{"formula": "amorphous SiO2 of low density", "case": "reaction Si-O + H2O → Si-OH + H-O of one molecule with one Si-O bond, at one 1.63 Å bond picked for a low transition state and for a low product, with the attacked Si bonded to 4 O, and the leaving O to 2 Si at an angle of 160° to the bond", "xc": "PBE0-D3(BJ) on r2SCAN+rVV10 geometries", "remark": "not checked against measurements; the glass is a bond-switching model", "energy of the pre-reaction complex relative to the gas-phase molecule and the bare glass [eV]": -0.48}
{"formula": "amorphous SiOCN (hydrogen content 11 at.%, cell composition Si40O40N18C10H14)", "case": "reaction Si-N + H2O → Si-OH + H-N of one molecule with one Si-N bond, at one 1.73 Å bond picked for a low transition state, with the attacked Si bonded to 2 O, 1 N and 1 C, and the leaving N to 3 Si at angles of 107° and 135° to the bond", "xc": "r2SCAN+rVV10", "remark": "not checked against measurements; the glass is a bond-switching model", "energy of the pre-reaction complex relative to the gas-phase molecule and the bare glass [eV]": -0.53}
{"formula": "methylated silica glass (SiCOH) with three Si atoms for every two methyl groups (simulation cell Si27C18O45H54)", "case": "reaction Si-CH3 + HCl → Si-Cl + CH4 of one molecule with one Si-CH3 bond, at one 1.85 Å bond picked as typical, with the attacked Si bonded to 3 O and 1 C, and the leaving C to 3 H and 1 Si at angles of 108°, 112° and 113° to the bond", "xc": "rev-vdW-DF2 on r2SCAN+rVV10 geometries", "remark": "not checked against measurements; the glass is a bond-switching model", "energy of the pre-reaction complex relative to the gas-phase molecule and the bare glass [eV]": -0.36}
{"formula": "non-crystalline SiCN hydrogenated to 39 at.% H (cell formula Si36N22C28H54)", "case": "reaction Si-CH3 + H2 → Si-H + CH4 of one molecule with one Si-CH3 bond, at one 1.87 Å bond picked as typical, with the attacked Si bonded to 2 N and 2 C, and the leaving C to 3 H and 1 Si at angles of 107°, 111° and 115° to the bond", "xc": "PBE0-D3(BJ) on r2SCAN+rVV10 geometries", "remark": "not checked against measurements; the glass is a bond-switching model", "energy of the pre-reaction complex relative to the gas-phase molecule and the bare glass [eV]": -0.13}
{"formula": "hydrogenated a-SiC containing 42 atom % H (Si40C44H60 supercell)", "case": "reaction Si-Si + HCl → Si-Cl + H-Si of one molecule with one Si-Si bond, at one 2.28 Å bond picked for a low transition state, with the attacked Si bonded to 2 C and 2 Si, and the leaving Si to 3 C and 1 Si at angles of 103°, 112° and 117° to the bond", "xc": "r2SCAN+rVV10", "remark": "not checked against measurements; the glass is a bond-switching model", "energy of the pre-reaction complex relative to the gas-phase molecule and the bare glass [eV]": 0.19}
{"formula": "organosilicate glass (SiCOH) with CH3/Si = 1/3 (Si30C10O55H30 model)", "case": "reaction Si-O + NH3 → Si-NH2 + H-O of one molecule with one Si-O bond, at one 1.62 Å bond picked as typical, with the attacked Si bonded to 4 O, and the leaving O to 2 Si at an angle of 137° to the bond", "xc": "rev-vdW-DF2 on r2SCAN+rVV10 geometries", "remark": "not checked against measurements; the glass is a bond-switching model", "energy of the pre-reaction complex relative to the gas-phase molecule and the bare glass [eV]": -0.22}
{"formula": "amorphous HfO2", "case": "reaction Hf-O + H2 → Hf-H + H-O of one molecule with one Hf-O bond, at one 1.92 Å bond picked for a low transition state, with the attacked Hf bonded to 7 O, and the leaving O to 2 Hf at an angle of 113° to the bond", "xc": "PBE0-D3(BJ) on r2SCAN+rVV10 geometries", "remark": "not checked against measurements; a learned potential made the glass; the search is unsure in glasses with a metal", "energy of the pre-reaction complex relative to the gas-phase molecule and the bare glass [eV]": -0.08}
{"formula": "amorphous SiOₓ with x = 1.75 (modelled as Si40O70)", "case": "reaction Si-O + H2O → Si-OH + H-O of one molecule with one Si-O bond, at one 1.64 Å bond picked for a low transition state and for a low product, with the attacked Si bonded to 3 O and 1 Si, and the leaving O to 2 Si at an angle of 139° to the bond", "xc": "PBE0-D3(BJ) on r2SCAN+rVV10 geometries", "remark": "not checked against measurements; the glass is a bond-switching model", "energy of the pre-reaction complex relative to the gas-phase molecule and the bare glass [eV]": -0.35}
{"formula": "vitreous HfAl2O5", "case": "reaction Al-O + H2O → Al-OH + H-O of one molecule with one Al-O bond, at one 1.73 Å bond picked for a low transition state and for a low product, with the attacked Al bonded to 4 O, and the leaving O to 3 Al at angles of 116° and 125° to the bond", "xc": "r2SCAN+rVV10", "remark": "not checked against measurements; a learned potential made the glass; the search is unsure in glasses with a metal", "energy of the pre-reaction complex relative to the gas-phase molecule and the bare glass [eV]": -0.02}
{"formula": "P2O5-SiO2 glass with an atomic ratio Si:P of 8:1 (model composition Si32P4O74)", "case": "reaction P=O + H2O → P(OH)-OH of one molecule with one P=O bond, at one 1.46 Å bond picked as typical, with the attacked P bonded to 4 O, and the double bond's O to 1 P", "xc": "r2SCAN on r2SCAN+rVV10 geometries", "remark": "not checked against measurements; the glass is a bond-switching model", "energy of the pre-reaction complex relative to the gas-phase molecule and the bare glass [eV]": -0.42}
{"formula": "amorphous SiBCN (hydrogen content 8 at.%, cell composition Si28B24N54C8H10)", "case": "reaction B-C + H2O → B-OH + H-C of one molecule with one B-C bond, at one 1.61 Å bond picked as typical, with the attacked B bonded to 2 N and 1 C, and the leaving C to 1 B and 3 Si at angles of 102°, 110° and 132° to the bond", "xc": "r2SCAN+rVV10", "remark": "not checked against measurements; the glass is a bond-switching model; this glass's gap and easiest reactions may be those of defects", "energy of the pre-reaction complex relative to the gas-phase molecule and the bare glass [eV]": -0.69}
{"formula": "a-SiN:H with 20 at.% H (Si44N62H26 model)", "case": "reaction Si-N + CH3OH → Si-OCH3 + H-N of one molecule with one Si-N bond, at one 1.74 Å bond picked as typical, with the attacked Si bonded to 1 H and 3 N, and the leaving N to 3 Si at angles of 111° and 126° to the bond", "xc": "r2SCAN+rVV10", "remark": "not checked against measurements; the glass is a bond-switching model", "energy of the pre-reaction complex relative to the gas-phase molecule and the bare glass [eV]": 1.34}